First-principles data

With PBE0-D3(BJ)//ωB97X-D3(BJ), we obtain for the gas-phase ion-pair formation e⁻ + Se(SiMe3)Cl → SeCl⁻ + SiMe3⁺ + e⁻ (remark: not checked against measurements) a thermodynamic threshold energy at 0 K of 7.20 eV. With ωB97M-V//ωB97X-D3(BJ), we obtain for the gas-phase ion-pair dissociation e⁻ + InFBr2 → InFBr⁺ + Br⁻ + e⁻ (remark: not checked against measurements) a thermodynamic threshold energy at 0 K of 8.16 eV. With ωB97M-V//ωB97X-D3(BJ), we obtain for dissociative electron attachment to gas-phase SiOF yielding O⁻ and SiF (remark: not checked against measurements) a thermodynamic threshold energy at 0 K of 4.13 eV. Calculations on the gas-phase ion-pair dissociation e⁻ + IrBr(CO) → Ir(CO)⁺ + Br⁻ + e⁻ with r²SCAN-D4//ωB97X-D3(BJ) (remark: not checked against measurements) yield a thermodynamic threshold energy at 0 K of 8.40 eV. With ωB97M-V//ωB97X-D3(BJ), we obtain for the gas-phase ion-pair formation e⁻ + Zr(MeCp)2Me(OMe) → Zr(MeCp)2Me⁺ + OCH3⁻ + e⁻ (remark: not checked against measurements) a thermodynamic threshold energy at 0 K of 8.43 eV. Calculations on the gas-phase dissociative electron attachment e⁻ + WMe → W + CH3⁻ with PBE0-D3(BJ)//ωB97X-D3(BJ) (remark: not checked against measurements; a ground state's spin is unsure) yield a thermodynamic threshold energy at 0 K of 2.72 eV. With r²SCAN-D4//ωB97X-D3(BJ), we obtain for the gas-phase EI fragmentation pathway As(O)H + e⁻ → AsO + H⁺ + 2e⁻ (remark: not checked against measurements) a thermodynamic threshold energy at 0 K of 16.04 eV. With CCSD(T)//ωB97X-D3(BJ), we obtain for the gas-phase ion-pair dissociation e⁻ + BaH2 → BaH⁺ + H⁻ + e⁻ (remark: not checked against measurements) a thermodynamic threshold energy at 0 K of 6.43 eV. With r²SCAN-D4//ωB97X-D3(BJ), we obtain for the gas-phase dissociative ionization e⁻ + SnEt3Cl → SnEt3⁺ + Cl + 2 e⁻ (remark: not checked against measurements) a thermodynamic threshold energy at 0 K of 10.41 eV. With ωB97M-V//ωB97X-D3(BJ), we obtain for the gas-phase dissociative ionization e⁻ + Ti(NH2)(NMe2)2 → Ti(NMe2)2 + NH2⁺ + 2 e⁻ (remark: not checked against measurements) a thermodynamic threshold energy at 0 K of 15.24 eV. With CCSD(T)//ωB97X-D3(BJ), we obtain for the gas-phase dissociative electron attachment e⁻ + Mo(O)Et → MoEt⁻ + O (remark: not checked against measurements; some of this molecule's thresholds have a large triples correction) a thermodynamic threshold energy at 0 K of 5.59 eV. Calculations on the gas-phase DI channel e⁻ + SiFBr → 2e⁻ + SiBr⁺ + F with CCSD(T)//ωB97X-D3(BJ) (remark: not checked against measurements) yield a thermodynamic threshold energy at 0 K of 13.52 eV. With r²SCAN-D4//ωB97X-D3(BJ), we obtain for the reaction Zn(NH2)2(g) + e⁻ → Zn(NH2)⁺(g) + NH2(g) + 2e⁻ (remark: not checked against measurements) a thermodynamic threshold energy at 0 K of 11.59 eV. With PBE0-D3(BJ)//ωB97X-D3(BJ), we obtain for the gas-phase dissociative ionization e⁻ + SiH3(SMe) → SiH3⁺ + SMe + 2 e⁻ (remark: not checked against measurements) a thermodynamic threshold energy at 0 K of 11.69 eV. With B2GP-PLYP-D3(BJ)//ωB97X-D3(BJ), we obtain for the gas-phase dissociative electron attachment e⁻ + GeMe3(dmae) → GeMe2(dmae) + CH3⁻ (dmae: 2-dimethylaminoethoxo) (remark: not checked against measurements) a thermodynamic threshold energy at 0 K of 3.32 eV. With ωB97M-V//ωB97X-D3(BJ), we obtain for the gas-phase ion-pair formation e⁻ + SiMe2(iPr) → SiMe2⁻ + iPr⁺ + e⁻ (remark: not checked against measurements) a thermodynamic threshold energy at 0 K of 9.14 eV. Calculations on the electron-attachment-induced fragmentation of vapor-phase OsOF into OsO⁻ and neutral F with B2GP-PLYP-D3(BJ)//ωB97X-D3(BJ) (remark: not checked against measurements) yield a thermodynamic threshold energy at 0 K of 3.41 eV. With CCSD(T)//ωB97X-D3(BJ), we obtain for the reaction AlH(PH3)(g) + e⁻ → AlH⁺(g) + PH3(g) + 2e⁻ (remark: not checked against measurements) a thermodynamic threshold energy at 0 K of 8.50 eV. With PBE0-D3(BJ)//ωB97X-D3(BJ), we obtain for the gas-phase dissociative electron attachment e⁻ + Ru(EtCp)(CO)2 → Ru(CO)2⁻ + EtCp (remark: not checked against measurements) a thermodynamic threshold energy at 0 K of 2.69 eV. Calculations on the gas-phase dissociative ionization e⁻ + GeMe3(OH) → GeMe2(OH) + CH3⁺ + 2 e⁻ with B2GP-PLYP-D3(BJ)//ωB97X-D3(BJ) (remark: not checked against measurements) yield a thermodynamic threshold energy at 0 K of 13.14 eV. With CCSD(T)//ωB97X-D3(BJ), we obtain for the gas-phase ion-pair dissociation e⁻ + SnCl2Br2 → SnCl2Br⁺ + Br⁻ + e⁻ (remark: not checked against measurements) a thermodynamic threshold energy at 0 K of 8.25 eV. Calculations on the gas-phase DEA channel AsCl2(SH) + e⁻ → AsCl2⁻ + SH with r²SCAN-D4//ωB97X-D3(BJ) (remark: not checked against measurements; a ground state's spin is unsure) yield a thermodynamic threshold energy at 0 K of 0.83 eV. With PBE0-D3(BJ)//ωB97X-D3(BJ), we obtain for the gas-phase dissociative ionization e⁻ + GeCl2(NCMe) → GeCl2⁺ + MeCN + 2 e⁻ (NCMe: acetonitrile) (remark: not checked against measurements) a thermodynamic threshold energy at 0 K of 10.52 eV. With CCSD(T)//ωB97X-D3(BJ), we obtain for the gas-phase dissociative ionization e⁻ + NHBr → NBr⁺ + H + 2 e⁻ (remark: not checked against measurements) a thermodynamic threshold energy at 0 K of 13.75 eV. With PBE0-D3(BJ)//ωB97X-D3(BJ), we obtain for the gas-phase dissociative ionization e⁻ + GaEtCl → GaEt⁺ + Cl + 2 e⁻ (remark: not checked against measurements) a thermodynamic threshold energy at 0 K of 10.38 eV. Calculations on the gas-phase DEA channel Te(SH)2 + e⁻ → Te(SH)⁻ + SH with r²SCAN-D4//ωB97X-D3(BJ) (remark: not checked against measurements) yield a thermodynamic threshold energy at 0 K of 0.22 eV. With CCSD(T)//ωB97X-D3(BJ), we obtain for the gas-phase dissociative ionization e⁻ + RhFCl2 → RhCl2 + F⁺ + 2 e⁻ (remark: not checked against measurements) a thermodynamic threshold energy at 0 K of 20.23 eV. With r²SCAN-D4//ωB97X-D3(BJ), we obtain for the gas-phase dissociative electron attachment e⁻ + SnMe(SiH3) → Sn(SiH3)⁻ + CH3 (remark: not checked against measurements) a thermodynamic threshold energy at 0 K of 0.37 eV. With PBE0-D3(BJ)//ωB97X-D3(BJ), we obtain for the gas-phase dissociative electron attachment e⁻ + InMe2(SMe) → InMe(SMe)⁻ + CH3 (remark: not checked against measurements) a thermodynamic threshold energy at 0 K of 0.80 eV. With ωB97M-V//ωB97X-D3(BJ), we obtain for the gas-phase ion-pair dissociation e⁻ + LaI2(OH) → LaI(OH)⁺ + I⁻ + e⁻ (remark: not checked against measurements) a thermodynamic threshold energy at 0 K of 6.42 eV. Calculations on the gas-phase DEA channel CH2FCF2 + e⁻ → CF2⁻ + CH2F (parent molecule: 1,1,2-trifluoroethyl radical) with CCSD(T)//ωB97X-D3(BJ) (remark: not checked against measurements) yield a thermodynamic threshold energy at 0 K of 2.20 eV. Calculations on the gas-phase dissociative ionization e⁻ + InMe2(GeH3) → InMe(GeH3)⁺ + CH3 + 2 e⁻ with PBE0-D3(BJ)//ωB97X-D3(BJ) (remark: not checked against measurements) yield a thermodynamic threshold energy at 0 K of 8.49 eV.